Within HSE12, neutral antisite Ga on the Ca sublattice (14-fold site) in Ga2MgCa5 (Fmmm) (32-atom host supercell) is found to have a N(E) within ~0.4 eV of EF of 0.558 states/eV per atom.

The (110) surface of PtAuAg2 (Pmm2) (4.6 Å film) was studied in vdW-DF-cx (remark: doubtful: it includes the strain energy of another functional's geometry), where its E_surf equals 1.53 J/m2.

Within hybrid DFT (HSE06), the (010) YLuO4 surface (Cm) (film thickness 9.1 Å) is found to have a calculated smallest valence-to-conduction band gap at the same k-point of 3.796 eV.

Within BLYP, the (110) Si2C surface (I4_1/amd) (film thickness 6.9 Å) is found to have a N(E) within ~0.2 eV of EF of 0.200 states/eV per atom.

Sb substituting for Ge (next to 4 Pt) in Ti4Pt3NiGe4 (Amm2) (1 in 8) was studied in r²SCAN+SOC, where its energy of substitution equals 0.89 eV.

Within r²SCAN+rVV10, Ni replacing Cr in AuPd2Cr (P4/mmm) (1/8 substitution) (remark: doubtful) is found to have a N(E) within ~0.4 eV of EF of 0.846 states/eV per atom and a spin polarisation in the vicinity of the Fermi level of 47.57 %.

Within DFT-PBEsol, I replacing Te in ordered ScTe0.5Se0.5 (P6_3/mmc) (1/8 substitution) is found to have a N(E) within ~0.4 eV of EF of 0.475 states/eV per atom.

Within DFT (r2SCAN), NiBiAsO5 (P-1) is found to have a maximum local spin moment of 1.698 μ_B.

Within SCAN+rVV10, the (11-20) AlGa4N2P3 surface (R3m) (film thickness 7.2 Å) is found to have an E_vac − E_VBM of 5.66 eV.

A neutral Pt vacancy in Ru6Pt (C2/m) (35-atom cell) was studied in DFT (r2SCAN), where its average nearest-neighbor outward relaxation at the defect site equals -0.051 angstrom and its largest host-atom relaxation distance equals 0.079 angstrom.

Within hybrid DFT (HSE06), a film with its surfaces parallel to the (110) planes of PtIrGe4 (approx. thickness 8 Å, Ru instead of the outermost Ir) is found to have a calculated E_gap of 0.00 eV.

As replacing Se (site 4 of 4) in BaGe3Se4 (Pm) (1/16 substitution) was studied in DFT-PBEsol (remark: doubtful: the cells may differ in a second way, such as a distortion that only some of them made, so their differences needn't come from the stated change), where its calculated largest spacing between adjacent energy levels near the Fermi level equals 0.431 eV and its calculated HOMO-LUMO energy gap ΔEHL equals 0.000 eV.

A neutral Ni vacancy (site 2 of 2) in CoPtNi6 (P-6m2) (24-atom cell) was studied in BEEF-vdW, where its N(E) within ~0.4 eV of EF equals 1.465 states/eV per atom, its spin polarisation in the vicinity of the Fermi level equals -68.68 %, its total magnetic moment per cell equals 17.25 μ_B and its maximum local spin moment equals 1.878 μ_B.

Within hybrid DFT (HSE06), the (100) surface of InGaBSb3 (Imm2) (6.2 Å film) (remark: doubtful: it includes the strain energy of another functional's geometry) is found to have an E_surf of 0.53 J/m2.

Within DFT-PBEsol, Mg4IrPtAl2 (P-6m2) is found to have a lowest zone-centre optic mode frequency (negative when imaginary) of 74.74 cm-1.

Within DFT (r2SCAN), Pd6TaCa (P4/mmm) is found to have an average volume per atom of 16.2 Å³/atom.

the (001) PdScY surface (Pnma) (film thickness 8.3 Å) was studied in hybrid DFT (HSE06) (remark: doubtful: it includes the strain energy of another functional's geometry), where its E_surf equals 1.21 J/m2.

NiFe2 (Pnma) was studied in PET-OMat-S (machine-learned potential) (remark: without LO-TO splitting), where its ω_max(Γ) equals 293 cm-1.

Within DFT-PBEsol, the (100) Co4FeGe surface (C2/m) (film thickness 14.9 Å) is found to have an E_surf of 2.80 J/m2.

K replacing Cs (18-fold site) in Fe2Cs6O5 (Cm) (1/12 substitution) was studied in TASK, where its total magnetic moment per cell equals 0.000 μ_B and its maximum local spin moment equals 3.593 μ_B.

Eu2PI (R-3m) was studied in HISS, where its net magnetic moment μ equals 3.50 μB/atom.

Vanadium replacing Cr in K2MgH4Cr2O10 (P-1) (1/6 substitution) was studied in DD-r²SCANH, where its calculated HOMO-LUMO energy gap ΔEHL equals 4.810 eV, its total magnetic moment per cell equals 1 μ_B and its maximum local spin moment equals 0.793 μ_B.

A 2D sheet of PdF4 (Cmce) (3 monolayers) was studied in r²SCAN+D3(BJ)-ATM, where its electron work function equals 9.59 eV.

PtAg3HgCu3 (Pmmm) was studied in DFT-PBEsol (remark: doubtful: the cell and its end members may not have kept one structure), where its alloy formation enthalpy from the Pmmm parent compounds PtHg4Cu3 and PtAg4Cu3 equals -13.07 meV per atom.